tetragonal MnCoZn2 [No. 139], (100) face, t_film = 7.3 Å; r²SCAN; E_vac − EF: 4.16 eV
MgTaPt2, (110) slab, thickness ≈ 12 Å, Cd substituted for the outermost Mg; r²SCAN; E_vac − EF: 4.68 eV
GeS, neutral V_Ge in a sheet, simulation box of 32 atoms; r²SCAN (remark: doubtful); E_vac − EF: 6.22 eV
Hf2NiGeSi, (010) slab, thickness ≈ 8 Å, indices referred to the ordered cell, V substituted for the outermost Ge; r²SCAN; E_vac − EF: 4.15 eV